First-principles data

HISS run on VTi3C3N (space group R3m), (11-20) surface plane, film 4.5 angstroms in thickness finished: calculated energy band gap = 0.0 eV
OFR2 run on 3C-SiC (space group F-43m), Mg substituting for Si, 1 in 27 finished: total spin magnetic moment of the cell = 2 μB, max. atomic spin moment m_s = 0.176 μB
r2SCAN run on Ru5Co7 (space group P-6m2) finished: electronic density of states near the Fermi level (within about 0.4 eV) = 0.983 states/eV per atom, spin polarization around the Fermi energy = -27.52 %, max. atomic spin moment m_s = 1.957 μB
SevenNet-l3i5 (machine-learned potential) run on Al4GaP3As2 (space group Cm), (010) surface plane, film 5.9 angstroms in thickness finished: surface energy γ = 0.8 J m⁻²
BEEF-vdW run on Fe13Ga3 (space group Amm2) finished: electronic density of states near the Fermi level (within about 0.4 eV) = 0.767 states/eV per atom, spin polarization around the Fermi energy = -32.38 %, max. atomic spin moment m_s = 2.531 μB
PBEsol run on PbSbO2I (space group P21/m), (010) surface plane, film 10.6 angstroms in thickness finished: CBM depth below vacuum = 3.2 eV
PBEsol run on MgYPd2 (space group P4/mmm), neutral Y vacancy, 32-atom cell finished: electronic density of states near the Fermi level (within about 0.4 eV) = 0.431 states/eV per atom
HSE06 run on K2CdSnS4 (space group I-42m), (001) surface plane, film 13.4 angstroms in thickness finished: calculated minimum direct band gap = 1.136 eV
r²SCAN+D3(BJ) run on Y3Sc2In2N7 (space group R3m), neutral H interstitial, 42 atoms/cell (remark: doubtful) finished: total spin magnetic moment of the cell = 0.374 μB, max. atomic spin moment m_s = 0.029 μB
optB88-vdW run on Hf2N (space group Pnnm), (010) surface plane, film 13.6 angstroms in thickness (remark: doubtful: it includes the strain energy of another functional's geometry) finished: surface energy γ = 2.7 J m⁻²
r2SCAN run on half-Heusler TaIrGe, (110) surface plane, film 6.3 angstroms in thickness finished: ⟨d_NN⟩ = 2.523 Å, slab thickness d between the centres of the outermost atoms = 4.365 Å, minimum atomic pair distance r_min = 2.463 Å
PBEsol run on YScCu (space group P31m), neutral Sc monovacancy, vs. pure elements, 27 atoms/cell finished: E_form = 1.7 eV
PBEsol run on Ga4AlN4P (space group Imm2) finished: electronic density of states near the Fermi level (within about 0.4 eV) = 0.060 states/eV per atom
PBEsol run on Mg5Se4Te (space group I-4m2) finished: frequency of the lowest Γ-point optical mode (negative values denote imaginary frequencies) = 40.97 cm-1, ⟨ε_∞⟩ = 4.957, zero-frequency electronic refractive index (directional average) = 2.227
r²SCAN+rVV10 run on Si13C (space group Imm2), neutral Si monovacancy (site 4 of 7), 28 atoms/cell (remark: doubtful: the moment doesn't fit the electron count, so bands are partly filled on this k-mesh) finished: calculated energy gap between occupied and unoccupied states = 0.000 eV
PBEsol run on ReSi11N16 (space group P1) finished: max. atomic spin moment m_s = 0.441 μB